{"formula": "trigonal TmAgTe2", "sg": "P-3m1, trigonal", "xc": "PBEsol, with HSE06's band energies", "hole weighted mobility μ_w (mobility × DOS mass^(3/2)) [cm2/V·s]": 73, "basal-plane hole mobility (tetragonal, trigonal or hexagonal crystal) [cm2/V·s]": 180}